Computed values

According to r2SCAN+rVV10, Hg₅STe₄ (space group R3m) has a computed energy band gap of 0.0 eV.